r²SCAN predicts that Ca2O7Ta2 (Cmc21, no. 36) has a bulk modulus B of 101 GPa.

HSE gives Tl3CeAc2Se6 (C2/m) a calculated band gap of 2.27 eV.

HSE gives Mn2InGaO6 (R3) a magnitude of the largest Mn magnetic moment within atomic spheres of 4.10 Bohr magnetons.

r²SCAN+rVV10 predicts that Na3Pr2TbTe6 (C2/m, no. 12) has an a-axis hole mass mh,a of 0.49 m0, an effective mass of holes in the b direction of 0.49 m0 and an out-of-plane hole effective mass (⊥ ab) of 1.4 m0.